Computed values

InSnTe [R-3m, No. 166], mobile electrons
functional: r2SCAN + SOC
remark: The undoped crystal's own electrons and holes change the coefficient by 10 μV/K or more up to 10¹⁸ per cm³ at 300 K, up to 10¹⁸ at 600 K and up to 10¹⁹ at 900 K, and the second set's often at heavier doping and lower temperature too. Those values hang on the gap, and on giving electrons and holes the same relaxation time. r2SCAN usually makes a gap too narrow. HSE06 gives these bands a gap of 0.20 eV
Seebeck coefficient (1e+18 cm⁻³ doping, 600 K): -79 μV K⁻¹
Seebeck coefficient (1e+19 cm⁻³ doping, 600 K): -137 μV K⁻¹
Seebeck coefficient (1e+20 cm⁻³ doping, 600 K): -142 μV K⁻¹

Ba3SiS5 [Pnma], electrons
functional: r2SCAN + SOC
Seebeck coefficient (1e+18 cm⁻³ doping, 600 K): -664 μV K⁻¹
Seebeck coefficient (1e+19 cm⁻³ doping, 600 K): -467 μV K⁻¹
Seebeck coefficient (1e+20 cm⁻³ doping, 600 K): -277 μV K⁻¹
Seebeck coefficient (1e+21 cm⁻³ doping, 600 K): -110 μV K⁻¹

2H-CuO2Sc [P63/mmc, No. 194], hole transport
functional: r2SCAN + SOC
Seebeck coefficient (1e+18 cm⁻³ doping, 600 K): 872 μV K⁻¹
Seebeck coefficient (1e+19 cm⁻³ doping, 600 K): 674 μV K⁻¹
Seebeck coefficient (1e+20 cm⁻³ doping, 600 K): 475 μV K⁻¹
Seebeck coefficient (1e+21 cm⁻³ doping, 600 K): 275 μV K⁻¹

AgInO8Se2 [C2/m, No. 12], mobile electrons
functional: HSE06 + SOC
Seebeck coefficient (1e+18 cm⁻³ doping, 600 K): -470 μV K⁻¹
Seebeck coefficient (1e+19 cm⁻³ doping, 600 K): -275 μV K⁻¹
Seebeck coefficient (1e+20 cm⁻³ doping, 600 K): -108 μV K⁻¹

CuNaSe [P4/nmm, No. 129], hole transport
functional: HSE06 + SOC
Seebeck coefficient (1e+18 cm⁻³ doping, 600 K): 648 μV K⁻¹
Seebeck coefficient (1e+19 cm⁻³ doping, 600 K): 451 μV K⁻¹
Seebeck coefficient (1e+20 cm⁻³ doping, 600 K): 268 μV K⁻¹
Seebeck coefficient (1e+21 cm⁻³ doping, 600 K): 118 μV K⁻¹

Th3P4-type N4Zr3, mobile electrons
functional: HSE06 + SOC
Seebeck coefficient (1e+18 cm⁻³ doping, 600 K): -526 μV K⁻¹
Seebeck coefficient (1e+19 cm⁻³ doping, 600 K): -329 μV K⁻¹
Seebeck coefficient (1e+20 cm⁻³ doping, 600 K): -149 μV K⁻¹
Seebeck coefficient (1e+21 cm⁻³ doping, 600 K): -43 μV K⁻¹

Ca2GaS5Sc [Cmc21, No. 36], mobile electrons
functional: r2SCAN + SOC
Seebeck coefficient (1e+18 cm⁻³ doping, 600 K): -558 μV K⁻¹
Seebeck coefficient (1e+19 cm⁻³ doping, 600 K): -361 μV K⁻¹
Seebeck coefficient (1e+20 cm⁻³ doping, 600 K): -175 μV K⁻¹
Seebeck coefficient (1e+21 cm⁻³ doping, 600 K): -43 μV K⁻¹

O6PSrV [P21/c, No. 14], hole transport
functional: HSE06 + SOC
remark: The holes are so heavy that they may hop rather than move in bands, which the calculation assumes
Seebeck coefficient (1e+18 cm⁻³ doping, 600 K): 762 μV K⁻¹
Seebeck coefficient (1e+19 cm⁻³ doping, 600 K): 563 μV K⁻¹
Seebeck coefficient (1e+20 cm⁻³ doping, 600 K): 366 μV K⁻¹
Seebeck coefficient (1e+21 cm⁻³ doping, 600 K): 176 μV K⁻¹